{"formula": "hydroxylated monoclinic ZrO2 (-111) facet with 4.5 μ-OH groups per nm²", "case": "surface Zr atom (bonded to 6 O, and to O of the adsorbate; 1.3 Å below the adsorbate-free surface's top heavy atom) beside intact adsorbed H2O2, coverage 0.75 per nm²", "xc": "HSE06 ΔSCF on r2SCAN+rVV10 geometries", "remark": "its lab check passed, but had no case like this; its calibration, in a metal, may not carry over; at best metastable, as a reacted form is lower; a bond of the surface opens; less sure for a transition metal in a compound", "core-level Zr 3d5/2 binding energy (from the vacuum level of the adsorbate-free surface, calibrated to one measured line) [eV]": 186.49}